First-principles data

crystal  case  method  remark  result
a-InGaZnO4 (cooling rate 270 K/ps)  O atom (bonded to 2 Ga and 1 Zn at 1.84 to 2.03 Å), melt-quench model no. 6, without defects  r2SCAN with semicore states  such values missed their lab check; a learned potential made the glass  quadrupole coupling C_Q of ¹⁷O 5.34 MHz
amorphous phase of In-Ga-Zn-O with 3:1:1 cation stoichiometry  O atom (bonded to 2 In, 1 Ga and 1 Zn; 2.53 Å from the defect) at an O vacancy holding two H (charge +2; as one H on metal and a hydroxyl; the missing O was bonded to 1 In and 3 Zn; nearest metals In at 2.0 Å, Zn at 2.1 Å, Zn at 2.3 Å, Zn at 2.8 Å and Zn at 3.1 Å)  r²SCAN  such values missed their lab check; a learned potential made the glass  quadrupole coupling C_Q of ¹⁷O 2.72 MHz; field-gradient asymmetry η 0.89
amorphous oxide of In and Zn in the atomic ratio 1:3  O atom (bonded to 3 In and 2 Zn; to 2 In and 2 Zn without the defect; 3.72 Å from the defect) at an O vacancy holding one H (charge -1; as H on metal; the missing O was bonded to 3 In and 1 Zn; nearest metals In at 1.7 Å, Zn at 2.0 Å, Zn at 2.2 Å, Zn at 2.7 Å and Zn at 3.0 Å)  LAK on r2SCAN geometries  such values missed their lab check; a learned potential made the glass; it may ionize in a larger cell; metals trap two of the electrons, and in HSE06 such forms are almost never as stable as charge +1  quadrupole coupling C_Q of ¹⁷O -1.36 MHz
amorphous phase of In-Ga-Zn-O with 2:1:1 cation stoichiometry  O atom (bonded to 2 In, 1 Ga and 1 Zn; 3.92 Å from the defect) at an O vacancy (charge +2; the missing O was bonded to 2 In and 1 Zn; nearest metals In at 2.5 Å, In at 2.5 Å, Zn at 2.6 Å, Ga at 2.7 Å and Ga at 3.4 Å)  LAK on r2SCAN geometries  such values missed their lab check; a learned potential made the glass  quadrupole coupling C_Q of ¹⁷O -1.33 MHz
amorphous phase of In-Ga-Zn-O with 1:1:4 cation stoichiometry  O atom (bonded to 1 In and 3 Zn; 3.19 Å from the defect) at an O vacancy (charge 0; the missing O was bonded to 1 In, 1 Ga and 2 Zn; nearest metals Ga at 1.6 Å, Zn at 1.7 Å, In at 2.4 Å, Zn at 2.6 Å and Zn at 3.3 Å)  LAK on r2SCAN geometries  such values missed their lab check; a learned potential made the glass  quadrupole coupling C_Q of ¹⁷O 2.81 MHz
amorphous oxide of Ga and Zn in the atomic ratio 5:1  O atom (bonded to 1 Ga and 2 Zn; 2.68 Å from the defect) at an O vacancy holding one H (charge -1; as H on metal; the missing O was bonded to 2 Ga and 1 Zn; nearest metals Ga at 1.2 Å, Ga at 1.8 Å, Zn at 2.5 Å, Ga at 3.3 Å and Ga at 3.3 Å)  r²SCAN  such values missed their lab check; a learned potential made the glass; metals trap two of the electrons, and in HSE06 such forms are almost never as stable as charge +1  quadrupole coupling C_Q of ¹⁷O 5.63 MHz; field-gradient asymmetry η 0.23
amorphous In-Ga-Zn oxide (In:Ga:Zn = 4:2:3)  O atom (bonded to 1 In, 2 Ga and 1 Zn at 1.86 to 2.17 Å), defect-free, quenched sample 1  LAK on r2SCAN geometries  such values missed their lab check; a learned potential made the glass  quadrupole coupling C_Q of ¹⁷O 2.85 MHz
amorphous oxide of In and Ga in the atomic ratio 1:1  O atom (bonded to 3 In; 3.51 Å from the defect) at an O vacancy (charge 0; the missing O was bonded to 3 In; nearest metals In at 1.7 Å, In at 1.9 Å, In at 2.6 Å, Ga at 3.4 Å and Ga at 3.5 Å)  r²SCAN  such values missed their lab check; a learned potential made the glass  quadrupole coupling C_Q of ¹⁷O 4.28 MHz; field-gradient asymmetry η 0.70
amorphous phase of In-Ga-Zn-O with 3:2:1 cation stoichiometry  O atom (of a hydroxyl; neighbours In at 2.07 Å (which has 5 O), In at 2.14 Å (6 O); H at 0.976 Å; 0.98 Å from the defect) at interstitial H (charge +1; as a hydroxyl; nearest metals In at 2.6 Å, Ga at 2.6 Å, In at 2.8 Å, In at 3.1 Å and In at 3.1 Å)  HSE06 on r2SCAN geometries  such values missed their lab check; a learned potential made the glass; includes a lasting rearrangement of the glass; the sign means little, as η is near 1  quadrupole coupling C_Q of ¹⁷O 6.08 MHz; field-gradient asymmetry η 0.97
non-crystalline Ga2O3  O atom (bonded to 3 Ga at 1.86 to 1.96 Å), melt-quench model no. 2, without defects  r²SCAN  such values missed their lab check; a learned potential made the glass  quadrupole coupling C_Q of ¹⁷O 5.19 MHz; field-gradient asymmetry η 0.64
amorphous phase of In-Ga-Zn-O with 3:1:2 cation stoichiometry  O atom (bonded to 2 In and 1 Zn; 2.41 Å from the defect) at interstitial H (charge -1; as a hydroxyl; nearest metals In at 2.6 Å, In at 2.6 Å, Ga at 2.7 Å, Zn at 2.8 Å and In at 3.1 Å)  LAK on r2SCAN geometries  such values missed their lab check; a learned potential made the glass; it may ionize in a larger cell; metals trap two of the electrons, and in HSE06 such forms are almost never as stable as charge +1  quadrupole coupling C_Q of ¹⁷O 2.71 MHz
amorphous oxide of In and Ga in the atomic ratio 3:1  O atom (bonded to 1 In and 2 Ga; 2.72 Å from the defect) at an O vacancy (charge 0; the missing O was bonded to 2 In and 2 Ga; nearest metals Ga at 1.8 Å, In at 1.9 Å, Ga at 2.2 Å, In at 2.7 Å and Ga at 3.3 Å)  HSE06 on r2SCAN geometries  such values missed their lab check; a learned potential made the glass; it may ionize in a larger cell  quadrupole coupling C_Q of ¹⁷O 5.00 MHz